Relaxed structures from a DFT study of Zr on Al's site near the interface of amorphous ZrO2 on amorphous Al2O3

They can include metastable forms and reference structures, such as a clean host or a free molecule. Learned potentials proposed many of the starting structures, and made any amorphous part.

A periodic cell (Al51O158Zr41, net moment 1 μB), relaxed in r2SCAN:
250
Lattice="11 0 0 0 11 0 0 0 23.5601" pbc="T T T"
O 0.666 4.543 0.08
Zr 10.975 6.589 0.141
Zr 1.081 9.512 0.307
Zr 4.555 2.258 0.431
O 2.296 0.195 0.467
O 9.55 3.123 0.488
O 3.776 5.392 0.49
O 7 7.244 0.534
Zr 8.066 1.813 0.795
O 9.951 8.237 0.984
Zr 7.984 8.909 1.036
Zr 4.417 10.01 1.04
O 1.402 7.628 1.417
O 4.31 7.749 1.432
O 8.51 10.958 1.394
O 0.771 1.935 1.574
O 7.406 4.957 1.582
O 6.235 9.81 1.752
Zr 5.338 5.77 1.921
O 4.31 1.047 1.985
O 4.948 3.657 2.028
Zr 10.949 3.793 2.112
O 10.176 5.778 2.061
O 0.56 10.022 2.186
O 6.937 1.651 2.589
O 3.148 9.85 2.621
Zr 1.981 0.612 2.696
O 1.655 4.233 2.913
Zr 10.765 8.101 2.94
O 8.443 8.986 3.096
Zr 2.901 7.897 3.229
Zr 8.315 5.353 3.362
O 3.908 6.08 3.369
O 6.649 6.682 3.377
Zr 7.388 10.783 3.389
Zr 5.157 2.377 3.604
O 9.499 3.595 3.599
O 1.218 6.794 3.997
O 3.267 1.584 4.077
O 6.94 3.938 4.22
O 9.008 0.697 4.265
O 9.422 6.963 4.329
O 0.941 0.741 4.429
Zr 2.602 4.906 4.495
O 6.081 9.6 4.473
O 4.375 3.881 4.75
Zr 7.497 7.948 4.845
O 0.048 8.998 4.838
Zr 8.33 2.511 5.028
O 3.402 8.416 5.092
O 6.449 1.488 5.179
O 1.66 3.339 5.531
Zr 10.404 10.784 5.502
O 7.537 5.983 5.733
O 8.562 9.536 5.713
Zr 0.149 7.082 5.754
Zr 2.346 1.4 5.91
Zr 5.815 4.757 6.006
Zr 4.777 9.39 6.127
O 1.74 5.779 6.216
O 4.188 0.372 6.259
O 10.09 1.967 6.305
O 10.221 5.363 6.429
O 4.27 5.963 6.552
O 6.482 8.266 6.614
O 7.778 3.483 6.716
O 1.366 10.823 6.72
O 4.884 3.198 7.202
Zr 0.725 4.081 7.182
Zr 5.798 1.331 7.378
O 1.076 7.983 7.376
Zr 8.458 5.324 7.544
O 7.829 0.738 7.595
Zr 7.893 9.495 7.632
O 9.993 10.407 7.563
Zr 2.887 6.807 7.767
O 1.716 2.353 7.857
O 8.934 7.537 7.907
O 5.879 10.277 7.94
O 6.429 5.217 8.034
O 3.753 8.684 7.971
Zr 9.535 1.584 8.214
Zr 0.826 9.8 8.343
O 9.976 3.719 8.422
O 1.541 5.318 8.605
O 4.044 0.908 8.838
Zr 5.099 4.115 9.032
O 6.236 2.341 9.211
O 0.127 0.747 9.389
O 4.161 5.969 9.437
Zr 4.42 9.957 9.508
O 8.596 5.605 9.604
Zr 2.357 1.679 9.69
O 8.552 9.529 9.661
O 2.263 10.311 9.795
O 3.166 3.602 9.887
Zr 9.459 7.528 9.933
O 0.131 8.66 9.964
O 9.072 2.139 10.24
O 2.287 7.289 10.173
O 5.944 8.419 10.158
Zr 9.599 4.144 10.536
Zr 2.058 5.248 10.563
O 5.913 10.904 10.714
O 0.625 3.631 10.791
Zr 4.648 7.126 11.043
Zr 5.787 1.849 11.131
O 5.71 4.004 11.071
O 10.661 6.045 11.083
Zr 10.299 0.764 11.297
Zr 7.364 9.628 11.274
O 3.865 1.575 11.392
Zr 1.675 8.829 11.402
O 3.774 8.949 11.364
O 1.431 1.374 11.607
O 8.501 7.851 11.667
O 8.402 0.28 12.125
O 8.392 4.299 12.215
O 3.303 5.894 12.181
O 6.298 6.464 12.223
O 10.949 10.021 12.164
Al 6.654 4.726 12.313
Al 0.869 2.983 12.455
Al 2.879 1.195 12.808
O 10.447 2.001 12.926
Al 10.801 6.219 12.864
O 1.198 7.372 12.909
O 6.58 2.072 12.986
O 0.672 4.672 13.194
Al 7.603 7.313 13.174
O 6.986 9.064 13.235
O 2.292 10.451 13.247
O 2.256 2.784 13.565
Al 8.181 1.211 13.674
O 9.147 6.257 13.714
O 4.333 0.637 13.796
Al 2.786 6.595 13.772
O 6.673 4.562 14.079
O 3.598 8.181 14.11
Zr 0.35 10.473 14.114
Al 8.463 4.484 14.241
Al 5.653 1.561 14.423
Al 3.672 10.01 14.395
O 8.653 2.725 14.556
O 4.416 5.844 14.644
O 9.482 0.219 14.674
O 6.953 0.439 14.83
Al 1.518 4.093 14.832
O 6.782 7.297 14.95
Al 6.841 9.667 14.888
O 0.808 1.191 15.216
Al 10.232 2.151 15.219
O 1.962 5.832 15.214
Al 4.903 7.509 15.19
O 0.336 8.943 15.185
Al 5.427 4.607 15.326
O 10.805 3.885 15.483
O 5.17 9.466 15.472
O 5.223 2.803 15.619
O 8.208 9.195 15.916
O 3.074 10.833 15.895
O 8.397 5.146 16.007
Al 2.221 1.377 16.23
O 2.372 3.216 16.165
Al 8.145 7.364 16.168
O 9.862 7.052 16.537
Al 9.115 10.692 16.477
Al 10.188 5.184 16.654
O 9.741 1.47 16.77
O 4.234 7.338 16.833
Al 0.003 8.37 16.782
Al 2.254 6.261 16.977
O 5.804 4.927 17.08
Al 4.287 10.31 17.183
Al 5.47 2.393 17.402
O 1.587 7.873 17.426
O 0.692 5.493 17.523
O 5.278 0.707 17.578
Al 7.578 4.717 17.563
O 10.346 9.874 17.558
O 7.177 2.912 17.664
O 7.255 7.15 17.695
O 7.947 0.146 17.804
O 2.486 1.568 17.929
Al 8.516 1.823 17.886
Al 2.479 3.412 17.968
Al 5.514 7.619 18
O 3.137 5.175 18.08
O 9.521 4.41 18.166
O 5.459 9.337 18.184
O 2.905 10.096 18.369
O 4.348 3.171 18.603
Al 4.835 4.979 18.649
Al 6.759 10.356 18.83
Al 2.072 8.689 18.892
O 1.092 3.554 19.123
Al 0.108 5.067 19.222
O 7.544 5.185 19.303
Al 10.59 10.449 19.277
Al 2.618 0.535 19.438
O 5.194 6.598 19.36
Al 7.947 7.04 19.444
O 9.141 2.148 19.451
O 9.668 6.934 19.625
O 7.589 8.947 19.617
O 0.786 0.653 19.674
O 0.536 9.025 19.706
Al 8.743 3.929 19.854
O 1.056 6.283 20.178
O 2.943 7.989 20.218
O 6.621 0.499 20.263
Al 0.885 2.309 20.358
O 2.646 2.025 20.477
O 5.258 4.452 20.457
O 9.375 10.81 20.498
Al 3.872 3.243 20.602
Al 10.936 7.612 20.572
Al 8.189 1.326 20.74
O 3.674 10.679 20.743
O 10.205 4.339 20.756
Al 2.618 6.357 21.019
O 7.752 3.09 21.091
Al 5.696 6.107 21.137
O 7.193 7.057 21.127
O 2.887 4.577 21.338
Al 7.187 8.793 21.331
Al 5.202 0.34 21.44
Al 3.911 8.943 21.377
O 4.968 2.257 21.605
O 5.601 9.43 21.654
Al 6.282 3.498 21.857
O 4.314 6.985 21.898
O 0.344 2.437 22.055
O 0.045 8.12 22.264
Al 9.476 10.63 22.251
O 8.411 1.015 22.477
Al 10.279 3.895 22.538
O 6.358 5.119 22.552
O 8.331 9.319 22.556
O 1.957 6.434 22.723
O 9.339 5.544 22.929
O 0.02 10.98 22.965
Al 2.437 4.579 23.12
O 3.113 8.923 23.053
O 5.058 0.374 23.218
Al 1.203 1.548 23.414
O 2.69 2.807 23.409
O 6.493 2.733 23.507
Al 7.688 5.723 23.535
Al 3.446 7.12 23.535

A periodic cell (Al51O158Zr41, charge +1), relaxed in HSE06:
250
Lattice="11 0 0 0 11 0 0 0 23.5601" pbc="T T T"
O 0.675 4.545 0.121
Zr 10.984 6.58 0.163
Zr 1.077 9.504 0.33
Zr 4.567 2.261 0.439
O 2.264 0.181 0.516
O 9.564 3.106 0.521
O 3.813 5.385 0.493
O 6.987 7.223 0.542
Zr 8.069 1.813 0.788
O 9.894 8.224 0.976
Zr 7.933 8.906 0.981
Zr 4.401 10.025 1.039
O 1.339 7.648 1.444
O 4.296 7.736 1.443
O 8.475 10.95 1.394
O 0.806 1.957 1.637
O 7.393 4.953 1.59
O 6.217 9.792 1.734
Zr 5.351 5.746 1.922
O 4.301 1.037 1.986
O 4.95 3.64 2.05
Zr 10.958 3.818 2.148
O 10.16 5.797 2.079
O 0.55 9.96 2.254
O 6.925 1.628 2.584
O 3.138 9.817 2.616
Zr 1.981 0.597 2.729
Zr 10.602 8.147 2.92
O 1.601 4.317 3.019
O 8.459 8.954 3.053
Zr 2.944 7.866 3.208
Zr 7.403 10.772 3.349
Zr 8.292 5.34 3.37
O 3.908 6.08 3.372
O 6.649 6.672 3.371
Zr 5.16 2.337 3.606
O 9.488 3.603 3.602
O 1.192 7.041 3.942
O 3.261 1.564 4.087
O 6.947 3.935 4.217
O 8.984 0.691 4.255
O 9.415 6.967 4.321
O 0.94 0.734 4.443
O 6.108 9.607 4.454
Zr 2.685 4.857 4.562
O 4.413 3.844 4.754
Zr 7.484 7.952 4.841
O 10.952 9.021 4.811
Zr 8.314 2.505 5.026
O 3.475 8.392 5.036
O 6.438 1.513 5.191
Zr 10.373 10.808 5.507
O 1.712 3.326 5.569
O 7.529 5.993 5.716
O 8.55 9.527 5.706
Zr 0.15 7.133 5.751
Zr 2.341 1.369 5.929
Zr 5.847 4.721 6.018
O 1.712 5.818 6.118
Zr 4.796 9.39 6.118
O 4.179 0.356 6.267
O 10.052 1.943 6.291
O 10.247 5.422 6.455
O 4.224 5.875 6.532
O 6.476 8.269 6.588
O 7.8 3.53 6.682
O 1.332 10.811 6.711
O 4.929 3.185 7.213
Zr 0.723 4.079 7.171
O 1.082 7.998 7.343
Zr 5.784 1.309 7.414
Zr 8.468 5.349 7.524
O 7.814 0.753 7.62
Zr 7.891 9.497 7.625
O 9.966 10.416 7.551
Zr 2.882 6.798 7.732
O 1.701 2.325 7.853
O 8.908 7.545 7.9
O 3.784 8.643 7.936
O 5.879 10.254 7.93
O 6.432 5.22 8.017
Zr 9.54 1.578 8.219
Zr 0.794 9.813 8.349
O 9.999 3.709 8.392
O 1.609 5.269 8.525
O 4.051 0.865 8.847
Zr 5.123 4.114 9.035
O 6.215 2.326 9.228
O 0.122 0.717 9.372
O 4.162 5.966 9.46
Zr 4.421 9.907 9.503
O 8.614 5.593 9.567
O 8.508 9.507 9.645
Zr 2.381 1.669 9.679
O 3.199 3.584 9.835
O 2.259 10.271 9.761
Zr 9.424 7.524 9.932
O 0.083 8.67 9.933
O 2.174 7.243 10.074
O 9.126 2.147 10.221
O 5.937 8.416 10.17
Zr 9.621 4.157 10.523
Zr 2.114 5.244 10.508
O 5.883 10.885 10.734
O 0.656 3.689 10.789
Zr 5.762 1.834 11.137
O 5.722 3.997 11.066
O 10.611 6.063 11.081
Zr 4.713 7.09 11.062
Zr 10.324 0.757 11.289
Zr 1.646 8.76 11.348
O 3.732 8.861 11.303
Zr 7.364 9.639 11.28
O 3.851 1.591 11.386
O 1.436 1.394 11.568
O 8.484 7.862 11.658
O 8.422 0.271 12.106
O 3.288 5.922 12.145
O 10.99 10.023 12.148
O 8.42 4.289 12.184
O 6.325 6.434 12.218
Al 6.689 4.689 12.312
Al 0.871 2.999 12.445
Al 2.875 1.207 12.81
O 10.458 1.99 12.887
Al 10.795 6.206 12.855
O 1.19 7.365 12.888
O 6.595 2.076 12.962
O 0.649 4.667 13.213
Al 7.612 7.306 13.176
O 6.985 9.056 13.223
O 2.3 10.485 13.272
O 2.247 2.789 13.557
Al 8.209 1.211 13.659
O 9.145 6.249 13.709
O 4.35 0.654 13.778
Al 2.788 6.602 13.762
O 6.698 4.551 14.079
O 3.602 8.189 14.099
Zr 0.362 10.479 14.105
Al 8.486 4.489 14.26
Al 5.675 1.567 14.409
Al 3.686 10.029 14.399
O 8.682 2.726 14.536
O 4.437 5.846 14.616
O 9.5 0.228 14.671
O 6.968 0.439 14.802
Al 1.508 4.098 14.837
O 6.797 7.302 14.946
Al 6.849 9.667 14.875
O 0.813 1.19 15.216
Al 10.24 2.149 15.239
O 1.978 5.833 15.209
Al 4.906 7.514 15.178
O 0.348 8.975 15.197
Al 5.443 4.61 15.321
O 10.804 3.885 15.506
O 5.179 9.467 15.453
O 5.247 2.794 15.623
O 8.214 9.203 15.909
O 3.115 10.87 15.903
O 8.411 5.141 16.024
Al 2.224 1.391 16.229
O 2.372 3.22 16.165
Al 8.153 7.378 16.17
O 9.868 7.061 16.537
Al 9.122 10.695 16.479
Al 10.194 5.192 16.674
O 9.742 1.468 16.777
O 4.239 7.321 16.816
Al 0.009 8.38 16.784
Al 2.264 6.267 16.974
O 5.808 4.926 17.076
Al 4.279 10.332 17.203
Al 5.484 2.394 17.41
O 1.589 7.877 17.437
O 0.702 5.501 17.535
O 5.312 0.7 17.645
Al 7.576 4.735 17.576
O 10.347 9.878 17.57
O 7.186 2.925 17.672
O 7.259 7.143 17.691
O 7.947 0.154 17.799
O 2.49 1.575 17.93
Al 8.516 1.826 17.89
Al 2.485 3.417 17.969
Al 5.514 7.614 17.985
O 3.138 5.175 18.078
O 9.54 4.432 18.197
O 5.438 9.329 18.165
O 2.893 10.105 18.378
O 4.354 3.175 18.6
Al 4.832 4.98 18.639
Al 6.712 10.397 18.796
Al 2.064 8.695 18.904
O 1.11 3.558 19.139
Al 0.122 5.06 19.232
O 7.549 5.193 19.317
O 5.192 6.596 19.349
Al 10.59 10.457 19.286
Al 2.606 0.546 19.441
Al 7.941 7.059 19.446
O 9.135 2.148 19.455
O 7.55 8.975 19.588
O 0.782 0.668 19.69
O 9.652 6.969 19.674
O 0.535 9.035 19.73
Al 8.75 3.931 19.863
O 1.043 6.282 20.21
O 2.927 7.992 20.238
O 6.613 0.498 20.28
Al 0.892 2.321 20.381
O 2.652 2.03 20.483
O 5.25 4.456 20.457
O 9.379 10.814 20.513
Al 3.869 3.254 20.608
Al 10.938 7.623 20.598
Al 8.184 1.325 20.74
O 3.663 10.684 20.748
O 10.218 4.31 20.78
Al 2.612 6.358 21.036
O 7.75 3.085 21.093
Al 5.703 6.111 21.12
O 7.175 7.091 21.119
Al 7.164 8.829 21.293
Al 5.186 0.347 21.444
O 2.885 4.58 21.361
Al 3.898 8.955 21.381
O 4.959 2.272 21.629
O 5.582 9.443 21.677
Al 6.283 3.501 21.852
O 4.316 6.984 21.892
O 0.366 2.428 22.094
O 0.075 8.114 22.305
Al 9.472 10.636 22.26
O 8.417 1.025 22.486
O 6.381 5.122 22.534
O 8.307 9.332 22.541
Al 10.29 3.883 22.565
O 1.97 6.427 22.761
O 9.354 5.534 22.958
O -0.001 10.956 23.025
Al 2.45 4.578 23.137
O 3.108 8.925 23.073
O 5.018 0.384 23.223
O 2.703 2.809 23.447
Al 1.21 1.565 23.466
O 6.498 2.731 23.515
Al 7.694 5.712 23.538
Al 3.482 7.109 23.521

A periodic cell (Al51O158Zr41, charge +1), relaxed in HSE06:
250
Lattice="11 0 0 0 11 0 0 0 23.5601" pbc="T T T"
Al 3.258 7.13 0.104
O 0.677 4.507 0.157
Zr 10.991 6.551 0.181
Zr 4.592 2.229 0.432
Zr 1.079 9.465 0.396
O 9.582 3.079 0.531
O 7.078 7.261 0.482
O 2.269 0.148 0.586
O 3.705 5.407 0.571
Zr 8.096 1.789 0.838
O 10.061 8.277 1.058
Zr 8.008 8.903 1.07
Zr 4.457 9.973 1.069
O 1.618 7.557 1.292
O 4.346 7.756 1.445
O 8.553 10.932 1.413
O 7.393 4.994 1.595
O 0.834 1.948 1.683
O 6.286 9.803 1.765
Zr 5.312 5.761 1.9
O 4.325 1.046 1.996
O 4.968 3.645 2.011
O 10.191 5.849 2.109
Zr 10.985 3.808 2.166
O 0.717 9.822 2.381
O 6.943 1.602 2.608
O 3.282 9.845 2.707
Zr 2.061 0.585 2.758
O 1.581 4.328 3.096
Zr 10.621 8.068 3.053
O 8.48 8.937 3.112
Zr 2.953 7.907 3.258
Zr 8.272 5.343 3.384
O 3.911 6.118 3.381
O 6.638 6.696 3.378
Zr 7.415 10.765 3.445
Zr 5.171 2.365 3.59
O 9.466 3.602 3.559
O 1.216 7.093 3.937
O 3.29 1.575 4.11
O 9.052 0.731 4.188
O 6.938 3.924 4.21
O 9.381 6.955 4.378
O 0.975 0.737 4.455
O 6.061 9.568 4.461
Zr 2.675 4.948 4.608
O 4.415 3.889 4.704
Zr 7.464 7.942 4.864
Zr 8.34 2.502 4.997
O 10.874 8.97 4.954
O 3.463 8.373 5.139
O 6.47 1.457 5.161
Zr 10.393 10.839 5.493
O 1.816 3.373 5.645
O 8.46 9.675 5.631
O 7.527 5.977 5.694
Zr 2.341 1.392 5.95
Zr 5.846 4.745 5.977
Zr 10.941 7.14 6.019
O 1.629 5.901 6.145
Zr 4.788 9.434 6.136
O 4.154 0.398 6.29
O 10.034 1.947 6.252
O 10.232 5.183 6.282
O 4.182 5.886 6.46
O 6.521 8.317 6.646
O 7.77 3.474 6.682
O 1.297 10.857 6.743
O 4.912 3.245 7.178
Zr 0.759 4.122 7.201
Zr 5.762 1.398 7.403
O 1.138 8.088 7.392
Zr 8.527 5.262 7.501
O 9.927 10.467 7.549
O 7.79 0.81 7.626
O 9.402 7.313 7.631
Zr 7.828 9.702 7.556
Zr 2.894 6.888 7.653
O 1.609 2.317 7.903
O 5.842 10.352 7.917
O 6.461 5.274 7.957
O 3.802 8.71 7.953
Zr 9.557 1.63 8.207
O 10.044 3.739 8.41
Zr 0.742 9.867 8.386
O 1.586 5.43 8.521
O 4.002 0.976 8.886
Zr 5.148 4.203 9.003
O 6.188 2.392 9.204
O 4.144 6.029 9.429
O 0.02 0.747 9.469
O 8.624 5.584 9.537
O 8.408 9.283 9.475
Zr 4.353 10.022 9.508
Zr 2.296 1.762 9.743
O 3.253 3.623 9.737
O 2.201 10.38 9.775
Zr 9.47 7.443 9.883
O 0.092 8.659 9.944
O 8.979 2.191 10.096
O 2.307 7.363 10.213
O 5.83 8.495 10.153
Zr 2.204 5.296 10.445
Zr 9.637 4.092 10.601
O 0.852 3.754 10.656
O 5.837 10.94 10.706
O 5.639 4.045 11.042
Zr 5.663 1.887 11.088
O 10.625 6.082 11.098
Zr 4.545 7.244 11.052
Zr 7.318 9.616 11.173
Zr 10.201 0.902 11.368
O 3.745 1.647 11.43
Zr 1.613 8.894 11.399
O 3.701 9.066 11.374
O 8.469 7.859 11.583
O 1.307 1.446 11.734
O 8.259 0.356 11.902
O 8.282 4.476 12.13
O 10.948 10.078 12.131
O 10.188 2.734 12.236
O 3.244 5.956 12.186
O 6.202 6.564 12.184
Al 6.562 4.83 12.255
Al 0.887 3.188 12.37
Al 2.8 1.268 12.87
O 6.488 2.127 12.921
Al 10.791 6.298 12.863
O 1.121 7.527 13.012
Al 7.576 7.352 13.112
O 0.683 4.795 13.235
O 7.014 9.11 13.161
O 2.266 10.476 13.261
Al 8.109 1.366 13.471
O 2.19 2.877 13.567
O 9.124 6.334 13.7
O 9.808 0.751 13.849
Al 2.761 6.614 13.806
O 4.266 0.705 13.851
O 6.637 4.658 14.017
Al 8.418 4.572 14.128
O 3.565 8.213 14.131
Zr 0.37 10.505 14.083
Al 5.655 1.573 14.422
O 8.653 2.831 14.437
Al 3.66 10.037 14.394
O 7.051 0.48 14.686
O 4.383 5.901 14.66
Al 6.861 9.715 14.821
Al 1.507 4.088 14.86
O 6.766 7.324 14.899
Al 10.177 2.128 15.145
O 0.818 1.221 15.183
Al 4.905 7.56 15.19
Al 5.427 4.672 15.289
O 1.945 5.84 15.256
O 5.19 9.522 15.409
O 5.233 2.893 15.521
O 10.81 3.819 15.515
O 10.731 9.459 15.571
O 8.173 9.174 15.869
O 2.968 10.732 15.899
O 8.386 5.179 15.971
Al 8.137 7.292 16.113
Al 2.222 1.343 16.246
O 2.389 3.19 16.183
O 9.548 1.171 16.512
O 9.882 7.026 16.495
Al 10.185 5.15 16.64
Al 9.194 10.384 16.683
O 4.313 7.428 16.854
Al 10.937 8.347 16.932
Al 2.2 6.23 17.009
O 5.824 4.906 17.064
Al 4.3 10.296 17.145
O 5.164 0.791 17.237
Al 5.442 2.452 17.287
O 1.57 7.882 17.429
O 7.188 2.844 17.536
Al 7.6 4.639 17.514
O 0.665 5.476 17.552
O 7.306 7.176 17.699
Al 8.44 1.658 17.775
O 10.234 9.675 17.938
O 7.921 10.988 17.863
O 2.446 1.535 17.951
Al 2.507 3.382 17.983
Al 5.579 7.662 18.029
O 9.528 4.325 18.117
O 3.155 5.183 18.075
O 5.512 9.399 18.211
O 2.945 10.07 18.385
O 4.367 3.171 18.578
Al 4.865 4.992 18.637
Al 2.127 8.658 18.922
Al 6.866 10.201 18.984
O 1.134 3.537 19.155
Al 0.112 5.031 19.246
O 7.575 5.107 19.249
O 9.06 2.044 19.341
O 5.269 6.595 19.372
Al 2.646 0.498 19.459
Al 7.972 6.933 19.471
Al 10.661 10.379 19.51
O 9.714 6.844 19.655
O 7.63 8.814 19.744
O 0.825 0.633 19.773
Al 8.763 3.826 19.79
O 0.66 8.979 19.874
O 1.095 6.224 20.188
O 3.019 7.912 20.203
O 6.638 0.424 20.303
Al 0.968 2.308 20.416
O 2.719 1.996 20.475
O 5.293 4.434 20.451
Al 3.933 3.22 20.602
Al 10.979 7.533 20.623
O 9.397 10.796 20.621
Al 8.202 1.279 20.746
O 10.21 4.223 20.747
O 3.701 10.617 20.766
Al 2.657 6.304 21.039
O 7.783 3.042 21.074
Al 5.666 6.069 21.192
O 7.23 6.921 21.191
O 2.939 4.523 21.371
Al 3.924 8.867 21.42
Al 5.215 0.274 21.466
Al 7.202 8.652 21.454
O 5.012 2.226 21.624
O 5.622 9.352 21.706
Al 6.33 3.452 21.875
O 4.282 6.945 21.964
O 0.405 2.408 22.115
O 0.018 8.041 22.322
Al 9.457 10.638 22.374
O 8.393 1.018 22.517
Al 10.294 3.846 22.57
O 6.321 5.059 22.612
O 8.351 9.29 22.619
O 1.91 6.347 22.689
O 9.369 5.489 22.957
Al 2.446 4.543 23.14
O 3.076 8.922 23.074
O 0.008 10.947 23.096
O 5.032 0.334 23.236
Al 1.22 1.535 23.513
O 6.532 2.684 23.531
O 2.722 2.773 23.458
Al 7.696 5.704 23.518
